We ran harmonic phonons in HSE06 (as a correction to r²SCAN's) on LiErS2 (R-3m) and found that its one-dimensional root-mean-square displacement of lithium at 298 K (HSE06) is 0.194 Å and its mean vibration frequency ⟨ω⟩ of lithium atoms at the HSE06 level is 191 cm⁻¹.

When rhombohedral Li$_{3}$LuO$_{3}$ (R$\bar{3}$, rhombohedral) is calculated with harmonic phonons in HSE06 (as a correction to r²SCAN's), the one-dimensional root-mean-square displacement of lithium at 298 K (HSE06) is 0.106 Å and the mean vibration frequency ⟨ω⟩ of lithium atoms at the HSE06 level is 434 cm⁻¹.

When triclinic LiMoS$_{2}$ (P$\bar{1}$, triclinic) is calculated with harmonic phonons in HSE06 (as a correction to r²SCAN's), the one-dimensional root-mean-square displacement of lithium at 298 K (HSE06) is 0.133 Å and the mean vibration frequency ⟨ω⟩ of lithium atoms at the HSE06 level is 277 cm⁻¹.

We ran harmonic phonons in HSE06 (as a correction to r²SCAN's) on tetragonal lithium persulfide (P4$_{2}$/mnm, tetragonal) and found that its one-dimensional root-mean-square displacement of lithium at 298 K (HSE06) is 0.141 Å and its mean vibration frequency ⟨ω⟩ of lithium atoms at the HSE06 level is 330 cm⁻¹.